DFT results

Formula & Symmetry & Case & Theory & Remark & Result \\
\hline
reaction Cu(Me-amd)* → Cu(CH3NC(CH3)NCH2)* + H* on Al-terminated θ-CuAl2(001) precovered with 6.8 CH3 per nm² & - & 1.46 nm² cell, Me-amd: N,N'-dimethylacetamidinate & harmonic transition-state theory on rev-vdW-DF2 & this method missed its lab check on clean surfaces' barriers; the surface itself rearranges; the layer rearranges into a higher form than its reference, and a lower one may exist; may be too fast, as any rise to the separated fragments isn't counted & base-10 logarithm of the forward reaction rate constant in s⁻¹ at 200 °C -1.9; base-10 logarithm of the forward reaction rate constant in s⁻¹ at 300 °C 0.7; base-10 logarithm of the forward reaction rate constant in s⁻¹ at 400 °C 2.6; log10 of the reactive sticking coefficient at 300 °C, neglecting site blocking by the layer 0.0 \\
the reaction Ir(C2H4)2(Cp)* → Ir(C2H4)(Cp)* + C2H4* on Ir(111) precovered with 7.4 O per nm² & - & 1.61 nm² cell & harmonic transition-state theory on r2SCAN+rVV10//rev-vdW-DF2 & the same calculation in rev-vdW-DF2 missed its lab check on clean surfaces' barriers; the barrier may be far too high, as the path may not begin at the reactant's lowest pose; DFT didn't follow the whole path; may be too fast, as any rise to the separated fragments isn't counted & base-10 logarithm of the forward reaction rate constant in s⁻¹ at 200 °C -0.8; base-10 logarithm of the forward reaction rate constant in s⁻¹ at 300 °C 1.8; base-10 logarithm of the forward reaction rate constant in s⁻¹ at 400 °C 3.6 \\
gaseous Ir(SiH2Cl)Cl4 & - & - & PW6B95-D3(BJ)//ωB97X-D3(BJ) & the singlet is spin-contaminated, so the true gap may be twice this; a species has a lower, rearranged form; strong spin-orbit coupling is left out & energy of the singlet state with respect to the triplet state 18.3 kJ mol⁻¹ \\
TiSi2 & #63 & Al diffusion by exchange with a vacancy, substituting for Si, with an Si vacancy partner, cell setting a < c < b & DFT (r2SCAN) & - & net atomic charge of Al from Bader analysis, lowest-energy state 1.29 e; magnetic moment of Al in the lowest-energy state 0 μ_B; ground-state relaxation volume -0.8 Å^3; shortest Al–Si interatomic distance in the most stable configuration 2.53 Å; shortest Al–Ti interatomic distance in the most stable configuration 2.70 Å \\
CF2 adsorbed on fluorinated wurtzite ZnO(0001), with 5.6 bridging F per nm² & - & adsorbed as the whole molecule, 0.92 per square nanometre & HSE06-D3//r2SCAN+rVV10 & not checked against measurements; the slab has an unscreened polarization field; a bond of the surface opens & adsorption energy E_ads (negative = exothermic) -2.07 eV \\
amorphous InGaZnO4 (cooled at 270 K/ps) & - & O atom (bonded to 1 In, 1 Ga and 1 Zn; 3.78 Å from the defect) at an O vacancy (charge +2; the missing O was bonded to 1 In and 2 Ga; nearest metals Ga at 2.0 Å, In at 2.1 Å, In at 2.8 Å, Ga at 3.0 Å and Ga at 3.1 Å) & HSE06 on r2SCAN geometries & such values missed their lab check; a learned potential made the glass & ¹⁷O quadrupolar coupling constant C_Q 6.09 MHz \\
reaction TaH3Cp2(g) + 2 SiH3CH3(g) → TaSi2(s) + 2 CpH(g) + 2/3 CH3CCH(g) + 31/6 H2(g) & - & - & rev-vdW-DF2 & this method missed its lab check, putting depositions too far uphill & ZPE-uncorrected reaction energy (electronic energies only) 2.06 eV; reaction Gibbs energy at 200 °C with all gaseous species at partial pressures of 1 bar -1.15 eV; reaction Gibbs energy at 300 °C with all gaseous species at partial pressures of 1 bar -1.74 eV; reaction Gibbs energy at 400 °C with all gaseous species at partial pressures of 1 bar -2.33 eV \\
hydrogen atom adsorbed on Al/Co-terminated CoAl (110) at an Al(CH3) precoverage of 6.6 per nm² & - & supercell area of 0.91 nm² & r2SCAN+rVV10//rev-vdW-DF2 & the same calculation in rev-vdW-DF2 missed its lab check on clean surfaces; the slab's lower magnetic state isn't used & formation energy E_f with respect to gaseous H2 -0.61 eV; adsorption energy penalty vs. the clean surface (positive = weaker binding) 0.24 eV \\
low-cristobalite SiO2(101) (single-silanol coverage: 4.9 nm⁻²) & - & band of the umbrella of CH3 bonded to two Al (one mode per cell) at the reacting site after the step O-SiMe3* + Al2Me6 → O-Al2Me5* + SiMe4 (earlier: SiMe3(NMe2) binds at O-H and loses NMe2 as HNMe2), 1.6 nm² surface cell & r2SCAN+rVV10 & not checked against measurements; the product may have lower forms & infrared band strength per cell for out-of-plane polarisation 8.6 km/mol \\
4H-SiC & - & Be-on-Si substitution (BeSi), 4H polytype, charge -1, Cs symmetry, local vibrational mode: the 2nd highest of 3, mainly a stretch of C-Be, in a phonon gap & HSE06 at r2SCAN's lattice & its lab check passed, but had no case like this & harmonic vibrational frequency 722 cm⁻¹ \\
amorphous 2:3:1 indium-gallium-zinc oxide & - & Ga atom (bonded to 4 O at 1.81 to 1.87 Å) (the highest in coupling of 3 such), no defects, quench #7 & DFT (r2SCAN) & such values missed their lab check; a learned potential made the glass & ⁷¹Ga quadrupolar coupling constant C_Q 14.9 MHz; quadrupole asymmetry parameter η 0.87 \\
Si32C16O48H32 supercell representing OSG (SiCOH) with one CH2 bridge per three oxygen bridges & - & reaction Si-C + H2S → Si-SH + H-C of one molecule with one Si-C bond, site selected as typical, Si–C distance 1.86 Å, first shell of 2 O and 2 C for the attacked Si, 2 H and 2 Si for the leaving C, Si–C–neighbor angles 107°, 110°, 115° & PBE0-D3(BJ) on r2SCAN+rVV10 geometries & barely checked against measurements; the glass is a bond-switching model; probably about 0.2 eV too low, to judge by coupled cluster on molecules & transition state energy ETS (referenced to the free gas and pristine glass) 2.57 eV; activation energy relative to the molecule's lowest-energy state next to the bond 3.08 eV \\
regular Si-O bond near the HfO2/Si(001) interface & - & 0.4 Å into the Si from interface 1, the upper (001) face of Si against HfO2, total charge 0, reaction: Si-O + H2O → Si-OH + H-O & RPBE & one path at one site in one model; the bonds that change differ from those named; not checked against measurements & energy of the initial state with respect to the neutral site plus free H2O 0.82 eV; relative energy of the transition state (zero: separated neutral site and H2O gas molecule) 2.21 eV; energy of the final state with respect to the neutral site plus free H2O 1.39 eV \\
amorphous In2O3 & - & O atom (bonded to 4 In; 3.68 Å from the defect) at interstitial H (charge -1; as a hydroxyl; nearest metals In at 2.5 Å, In at 2.6 Å, In at 2.8 Å, In at 2.9 Å and In at 3.3 Å) & DFT (r2SCAN) & not checked against measurements; a learned potential made the glass; it may ionize in a larger cell; metals trap two of the electrons, and in HSE06 such forms are almost never as stable as charge +1; without the cell's charged background, about 0.2 eV higher per unit of positive charge; with the core hole its sign may differ & O 1s binding energy shift in the initial-state approximation, relative to the O mean in the pristine film 0.19 eV; change in the atom's initial-state O 1s binding energy on introducing the defect -0.15 eV \\
GaN(10-10), with one NH2 on each top Ga and one H on each top N, after adsorbing 2.0 HF per nm² & - & removal of one surface atom as NH3(g), 0.99 nm² cell & r2SCAN+rVV10 & not checked against measurements; an upper bound & E_removal (easiest site found, any ligands from the surface) 0.54 eV \\
bare (10-10)-oriented β-Si3N4 surface & - & surface Si atom (bonded to 3 N; 0.1 Å below the adsorbate-free surface's top heavy atom; one of 2 alike) beside reacted WF6 (split into F4W (on N) and 2 × F (on Si)), adsorbate coverage of 0.76 per nm² & PBEsol ΔSCF on r2SCAN+rVV10 geometries & its lab check passed, but had no case like this; other products may be lower & binding energy Eb of the silicon 2p3/2 level with respect to the vacuum level of the surface without adsorbates (calibrated to one measured line) 108.27 eV; binding energy offset of the silicon 2p3/2 photoemission peak from the substrate's own peak 0.99 eV \\